When KCo₂Se₂ [I4/mmm, #139] is calculated with PBEsol+SOC, the magnetic moment is 0.34 μ_B/atom. When Cd4ZnS5 [Imm2] is calculated with PET-OMAD-S (machine-learned potential), the heat of formation is -0.66 eV/atom. When a freestanding sheet of Hf₃Zr₂S₄Se₆ [Cm, #8] (2 ML) is calculated with r2SCAN+D3(BJ)+SOC, the m_h* (harmonic average over directions) is 0.207 m₀. We ran SevenNet-0 (machine-learned potential) on TiTaCr [Imma, #74] and found that its atomic volume is 15.5 A^3/atom. When the V_{Ni}⁰ defect in NiAg₂Al₃ [P-6m2, #187] (24-site supercell) is calculated with MVS, the N(E) within ~0.4 eV of E_F is 0.267 states/eV per atom. We ran DFT-PBEsol on the Cl_{Te} defect (site 3 of 4) in Cd₅ZnTe₆ [R3, #146] (1 of 12 replaced) and found that its computed E_LUMO − E_HOMO is 0.000 eV. We ran DFT-r2SCAN on the Au_{Pd}⁰ defect (site 1 of 6) in Pd₁₅AuIn₄ [P4/mmm, #123] (40-site supercell) and found that its mean outward displacement of first-shell atoms from the defect site is 0.016 Å and its greatest distance moved by any host atom is 0.025 Å. When the Hᵢ⁰ defect in VPd₅Au₂ [I4/mmm, #139] (32-site supercell) is calculated with DFT-HSE06 (remark: doubtful: the cells may be in different spin or electronic states, so their differences needn't come from the stated change), the N(E) within ~0.4 eV of E_F is 0.315 states/eV per atom. We ran rev-vdW-DF2 on a freestanding sheet of kermesite (antimony oxysulfide) [P-1, #2] (number of layers: 1) and found that its ionization potential (IP) is 5.47 eV. We ran DFT-PBEsol on Rb₃Li₂I₅ [Immm, #71] and found that its softest optical mode frequency at q = 0 (negative if unstable) is 23.76 cm^-1. We ran r2SCAN+SOC on ZrSi2-type hafnium digermanide and found that its N(E) within ~0.2 eV of E_F is 0.277 states/eV per atom. We ran DFT-HSE06 on Ta substituting for Mg in AlB2-type MgB2 [P6/mmm] (1 in 18) and found that its N(E) within ~0.4 eV of E_F is 0.170 states/eV per atom. When EuF3 [Pnma] is calculated with MVS, the largest local spin magnetic moment μ_spin is 5.846 μ_B. We ran DFT-r2SCAN on Zr4Sn [Imma] and found that its a-axis length is 4.936 Å, its b-axis lattice constant is 6.090 Å and its unit-cell edge length c is 14.85 Å. We ran DFT-HSE06 on the Sᵢ⁰ defect in MgCd₂Hg₂S₅ [Imm2, #44] (30-atom supercell, elemental reference states) (remark: doubtful: it includes the strain energy of another functional's geometry) and found that its formation energy E_f is 1.56 eV. We ran DFT-r2SCAN on a (100)-oriented Mg₄ScSe₅ surface [I4/mmm, #139] (slab thickness = 7.7 Å) and found that its vacuum work function is 3.19 eV. We ran DFT-HSE06 on the P_{As}⁰ defect (site 2 of 3) in GaAl₄P₂As₃ [R3m, #160] (70-site supercell) and found that its computed width of the largest electronic gap close to E_F is 1.895 eV and its computed E_LUMO − E_HOMO is 1.895 eV. When Ge₂SbSe₃ [P-1, #2] is calculated with TM, the N(E) within ~0.4 eV of E_F is 0.231 states/eV per atom. When Sc₂RuCo [P4/mmm, #123] is calculated with optB86b-vdW, the N(E) within ~0.2 eV of E_F is 0.625 states/eV per atom. We ran DFT-PBEsol on a (100)-oriented CdZnSSe surface [Pmn2₁, #31] (slab thickness = 4.0 Å) and found that its ionization potential (IP) is 6.09 eV. We ran r2SCAN+SOC on the Al_{Ge} defect in YGe [Pnma, #62] (1 of 16 replaced) and found that its N(E) within ~0.4 eV of E_F is 0.459 states/eV per atom. We ran HISS on a (001)-oriented Rb₂K₂OBr₂ surface [I4/mmm, #139] (slab thickness = 8.6 Å) and found that its EA is 0.99 eV. We ran vdW-DF3-opt1 on a (010)-oriented Ca₂GaSi surface [Amm2, #38] (slab thickness = 8.8 Å) (remark: doubtful: it includes the strain energy of another functional's geometry) and found that its specific surface energy is 1.06 J m-2. We ran vdW-DF-C09 on the Cᵢ⁰ defect in CaAu₂Zn₅ [Immm, #71] (24-site supercell) and found that its N(E) within ~0.4 eV of E_F is 0.328 states/eV per atom.